{"formula": "Mn₂O₅P", "sg": "C2/c, no. 15", "xc": "r2SCAN+U", "bulk modulus K [GPa]": 137}